DFT results

compound; symmetry; system; theory; remark; result
β-Si3N4; P6_3/m; substitutional Al on the Si site next to a N vacancy, charge 0, on the N site with 3 Si at 1.73 Å, atom: N with 2 Si at 1.69 to 1.70 Å and 1 Al at 1.81 Å, 1.8 Å from the defect; HSE06 ΔSCF on r2SCAN geometries; such values missed their lab check; "N 1s XPS chemical shift vs. the equivalent site in the defect-free crystal -0.73 eV; ΔE_B(N 1s) relative to the perfect-crystal N site average -0.63 eV"
monoclinic HfO2; P2_1/c; H at an interstitial site next to N at an interstitial site, charge 0, atom: N with 1 H at 1.02 Å, 1 O at 1.49 Å and 4 Hf at 2.20 to 2.94 Å, part of the defect; PBEsol ΔSCF on r2SCAN geometries; such values missed their lab check; N 1s XPS chemical shift vs. N on the O site (q = -1) 3.43 eV
α-cristobalite SiO2(101) with 2.4 OSiMe3 and 2.4 OH per nm²; -; "N atom (in C4H12N2Sn, which has no bond to the surface; bonded to 2 C and Sn; one of 2 alike) of reacted Sn(NMe2)4 (split into C4H12N2Sn (with no bond to the surface), C2H6N (on Si) and C3H9N (with CH3 from the slab, with no bond to the surface)), coverage 0.61 per nm²"; HSE06 ΔSCF on r2SCAN+rVV10 geometries; "not checked against measurements; one of several forms of this termination; other products may be lower"; ΔE_B(N 1s) vs. gas-phase Sn[N(CH3)2]4 (N bonded to 2 C and Sn) -1.55 eV
wurtzite AlN; P6_3mc; substitutional Ge on the Al site next to the N self-interstitial, charge 0, atom: N with 1 N at 1.47 Å, 1 Ge at 1.75 Å and 3 Al at 2.03 to 2.12 Å, part of the defect; HSE06 ΔSCF on r2SCAN geometries; such values missed their lab check; N 1s binding energy shift with respect to the pristine bulk 0.80 eV
bare (0001)-oriented ruthenium surface; -; "N atom (in H3N2; bonded to 2 H and N, and to Ru of the surface) of the adsorbed product of the step N2H4 → NHNH2* + H* (N2H4 dissociates at a bond to H), coverage 0.99 × 10¹⁴ cm⁻²"; r2SCAN ΔSCF on r2SCAN+rVV10 geometries; "not checked against measurements; the product may have lower forms"; "ΔBE(N 1s) vs. N bonded to 2 H and N in N2H4(g) after adding Φ of the adsorbate-free surface -0.45 eV; N 1s core-level shift in the initial-state approximation (referenced to N bonded to 2 H and N in gas-phase N2H4, with the pre-adsorption work function added) 3.26 eV; screening contribution to the N 1s binding energy shift with respect to N bound to 2 H and N in gaseous N2H4 (adsorbate-free surface work function added) -3.71 eV"
a-InGaZnO4 (6.9 OH/nm²); -; "N atom (in C10H31N5Ta; bonded to 2 C and Ta, and to Ga of the surface) of reacted Ta(NMe2)5 (turned into C10H31N5Ta (with H from the slab, on Ga and O)), coverage 0.86 × 10¹⁴ cm⁻²"; r2SCAN ΔSCF on r2SCAN+rVV10 geometries; "not checked against measurements; one small patch, and a learned potential made the glass; the surface is metastable, as it has a lower form; other products may be lower"; "core-level N 1s binding-energy shift (relative to N bonded to 2 C and Ta in gaseous Ta(NMe2)5, the mean over its unlike such atoms) 0.56 eV; initial-state part of the N 1s shift (relative to N bonded to 2 C and Ta in gaseous Ta(NMe2)5, the mean over its unlike such atoms) 1.41 eV; final-state (screening) part of the N 1s shift (relative to N bonded to 2 C and Ta in gaseous Ta(NMe2)5, the mean over its unlike such atoms) -0.85 eV"
Si-I; -; substitutional Al dopant next to a substitutional N dopant, charge 0, atom: N with 3 Si at 1.97 Å and 1 Al at 2.12 Å, part of the defect; r2SCAN ΔSCF; "such values missed their lab check; one k-point can split like atoms by about 0.3 eV"; "N 1s XPS chemical shift vs. N on the Si site (q = -1) 1.58 eV; N 1s initial-state CLS vs. N_Si (q = -1) 1.74 eV; N 1s XPS shift due to final-state effects (referenced to nitrogen substituting for silicon in the -1 charge state) -0.16 eV"
wurtzite GaN; P63mc; In on Ga's site, charge 0, atom: N with 3 Ga at 1.93 Å and 1 In at 2.11 Å, 2.1 Å from the defect; PBEsol ΔSCF on r2SCAN geometries; such values missed their lab check; N 1s binding energy shift with respect to the pristine bulk -0.16 eV
Si3N4 on (001)-oriented Si; -; "N atom (bonded to 4 Si at 1.78 to 1.98 Å; 3.0 Å from the defect's centre; 1.8 Å into the amorphous Si3N4 from the interface) at an N vacancy (charge 0; spin moment 1 μB; 3.3 Å into the amorphous Si3N4 from the interface) in a stack"; r2SCAN ΔSCF on HSE06 geometries; "atoms' shifts narrowly missed their lab check; one small model of the interface; the mean of any spin-split line"; defect-induced shift in the N 1s binding energy of the same atom -0.12 eV
clean (0001) face of Al2O3 in the alpha phase; -; N atom (bonded to H and 2 C) of intact adsorbed pyrrole, coverage 0.73 × 10¹⁴ cm⁻²; PBEsol ΔSCF on r2SCAN+rVV10 geometries; not checked against measurements; core-level N 1s binding-energy shift (relative to N bonded to H and 2 C in gaseous pyrrole) -0.35 eV